crystal & case & functional & WBI of the Pd-Cl bond & smallest Wiberg bond order among the Pd–OH2 bonds & Pd–H₂O Wiberg bond order (highest value) \\
\hline
[PdCl(H$_2$O)$_3$]⁺ in aqueous solution & singlet, square-planar structure & ωB97M-V/SMD//B3LYP-D4 with no outer waters & 0.58 & 0.24 & 0.32 \\